CoScTe [F-43m] by r²SCAN → density-of-states mass of conduction electrons 5.3 m_e, conduction-band effective DOS at 300 K 3.1e+20 per cm³, energy of the next conduction band above the lowest one 1.01 eV, hole effective mass 0.56 m_e, hole density-of-states effective mass 2.0 m_e, effective DOS Nv (T = 300 K) 7.3e+19 per cm³
Ag3MnI2Cl6 [C2/m] by r2SCAN+U+rVV10 → Mn atomic magnetic moment μ(Mn) 3.97 μ_B, I atomic magnetic moment μ(I) -0.23 μ_B